We ran r2SCAN meta-GGA on an O atom (bonded to 4 Zn at 1.88 to 2.02 Å) (the higher in coupling of 2 such) in a-InZnO (In:Zn = 1:5) (defect-free, quenched sample 6) (remark: such values missed their lab check; a learned potential made the glass) and found that its quadrupole coupling C_Q of ¹⁷O is 1.37 MHz and its field-gradient asymmetry η is 0.45.
When the reaction Co(C2H5)2* → Co(C2H5)2(g) at the added Co atom (originally bonded to 4 Cl) on CoCl₂ (101̄4) with one CoCl₂ unit added (1.49 nm² cell) is calculated with HSE06-D3(BJ)//r²SCAN+rVV10 (remark: not checked against measurements; another spin state is close in energy), the desorption energy of the etch product is 1.53 eV.
We ran r2SCAN meta-GGA on vacancy-assisted W migration in niobium disilicide in P6₂22 (on Nb's site, paired with a vacancy of Nb) (remark: this method missed its lab check) and found that its activation energy of diffusion at a fixed vacancy concentration is 5.26 eV.
When interstitial fluorine in amorphous gallium zinc oxide (Ga:Zn = 1:2) is calculated with DD-PBE0 (remark: a learned potential made the glass; not checked against measurements; a lower hop is often missed; one hop doesn't show how mobile it is), the standard deviation over sites of the lowest single-hop barrier (charge -1, F moves to another place) is 0.39 eV.
When the reaction Si-CH3 + HBr → Si-Br + CH4 of one molecule with one Si-CH3 bond in organosilicate glass (SiCOH) with one methyl group to each Si (modelled as Si22C22O33H66) (lowest found in a search over such bonds) is calculated with PBE0-D3(BJ) on r²SCAN+rVV10 geometries (remark: the same calculation in r2SCAN+rVV10 missed its lab check on reaction energies; the glass is a bond-switching model), the reaction energy (from the free gas and the empty glass, with the by-product removed to the gas, negative if favourable) is -1.19 eV.
When a shorted capacitor of wurtzite GaN (0001) between MoO2-ended SrMoO3(001) electrodes (8 cation planes thick, cubic perovskite SrMoO3 strained to fit the film, abrupt single-domain model, planes counted from the interface that the polarization points away from) is calculated with r²SCAN+rVV10 (remark: not checked against measurements), the density of states at the Fermi level in cation plane 1 is 0.030 per eV per cation, the density of states at the Fermi level in cation plane 2 is 0.0022 per eV per cation, the density of states at the Fermi level in cation plane 3 is 0.00035 per eV per cation, the density of states at the Fermi level in cation plane 4 is 0.00011 per eV per cation, the density of states at the Fermi level in cation plane 5 is 0.00023 per eV per cation and the density of states at the Fermi level in cation plane 6 is 0.00093 per eV per cation.
When a substitutional Ir impurity at the B site in titanium diboride in P6/mmm is calculated with r2SCAN meta-GGA (remark: not checked against measurements; may not be converged with the cell's size), the solution energy (against bulk Ir and bulk B) is 6.27 eV.
When an O atom (neighbours Zn at 1.91 Å (which has 4 O), Zn at 1.95 Å (4 O), Zn at 1.99 Å (4 O), Zn at 2.05 Å (4 O)) in a-GaZnO (Ga:Zn = 1:5) (defect-free, quenched sample 7) is calculated with r²SCAN ΔSCF (remark: not checked against measurements; a learned potential made the glass), the core-level O 1s binding-energy shift (relative to its element's mean in the defect-free film) is 0.03 eV.